Computed values

- CuGaAl (F-43m): HISS lowest optical phonon at the zone centre (negative if imaginary) 188.5 cm⁻¹
- Nb4Co (I4/m): DFT (r2SCAN) lowest optical phonon at the zone centre (negative if imaginary) 128.9 cm⁻¹
- thallium bismuth chloride TlBiCl6 (P312): SevenNet-0+D3(BJ) (machine-learned potential) lowest optical phonon at the zone centre (negative if imaginary) 32.17 cm⁻¹
- KZrF5 (Immm): DFT (PBEsol) lowest optical phonon at the zone centre (negative if imaginary) 34.61 cm⁻¹, mean electronic relative permittivity 1.936, long-wavelength refractive index (mean over directions) 1.391
- V-Pd compound V8Pd (I4/mmm), pressure: 4.5 GPa: MEAM (force field) lowest optical phonon at the zone centre (negative if imaginary) 134.2 cm⁻¹
- Hg2Zn2Se3Te (Pm): PET-OMAD-S (machine-learned potential) lowest optical phonon at the zone centre (negative if imaginary) 10.98 cm⁻¹
- ThSi2-type YSi2 (I4_1/amd), (001) in-plane biaxial strain of +1.5%, no out-of-plane cell relaxation: hybrid DFT (HSE06) lowest optical phonon at the zone centre (negative if imaginary) 90.52 cm⁻¹
- scandium zirconium oxide Sc2ZrO (P6_3/mmc): SevenNet-0 (machine-learned potential) (remark: doubtful: it relaxed to a cell whose proportions differ from the given one's by over 8%) lowest optical phonon at the zone centre (negative if imaginary) -316.4 cm⁻¹
- GeSi5C5Sn (P3m1), +0.8% isotropic strain within the (0001) plane: DFT (r2SCAN) lowest optical phonon at the zone centre (negative if imaginary) 78.36 cm⁻¹
- Cs2K2Mg4SbAs3 (I4mm), +0.75% biaxial strain in the (001) plane: hybrid DFT (HSE06) lowest optical phonon at the zone centre (negative if imaginary) 50.06 cm⁻¹
- NaAgCdGeSe4 (I-4), under uniaxial strain of +0.5% in the [100] direction: hybrid DFT (HSE06) lowest optical phonon at the zone centre (negative if imaginary) 33.65 cm⁻¹
- scandium indium gallium nitride Sc3In2GaN6 (P3m1), applied [1-100]–[0001] shear of +3.38%: DFT (r2SCAN) lowest optical phonon at the zone centre (negative if imaginary) 57.00 cm⁻¹, mean electronic relative permittivity 6.264, long-wavelength refractive index (mean over directions) 2.503
- ordered Zr0.5Ti0.5Fe (P4/mmm): DFT (PBEsol) lowest optical phonon at the zone centre (negative if imaginary) 118.3 cm⁻¹
- quartz (SiO2) (P3_221): DFT (PBEsol) lowest optical phonon at the zone centre (negative if imaginary) 119.4 cm⁻¹, mean lattice thermal conductivity at 300 K 5.277 W/(m K), lattice thermal conductivity across the c axis at 300 K 4.159 W/(m K), lattice thermal conductivity along the c axis at 300 K 7.512 W/(m K), mean lattice thermal conductivity at 300 K with a single isotope of each element 5.287 W/(m K); vs experiment: thermal conductivity 7.6 W/(m K) (quartz, 293 K), thermal conductivity 6.23 W/(m K) (α-quartz, single crystal, in the basal plane, 323 K), thermal conductivity 10.4 W/(m K) (α-quartz, single crystal, along c, 300 K)
- rock-salt SrO (Fm-3m), -2.4% uniaxial strain along [111]: DFT (r2SCAN) lowest optical phonon at the zone centre (negative if imaginary) 217.7 cm⁻¹, mean electronic relative permittivity 3.525, long-wavelength refractive index (mean over directions) 1.877, birefringence (extraordinary less ordinary index) -0.011; vs experiment: unstrained SrO (Fm-3m): electronic permittivity 3.3 (from n squared), refractive index 1.802 (long-wavelength limit, n infinity)
- ordered WNbGe0.5Si3.5 (P4mm): PET-MAD-S 1.6 (machine-learned potential) lowest optical phonon at the zone centre (negative if imaginary) 85.12 cm⁻¹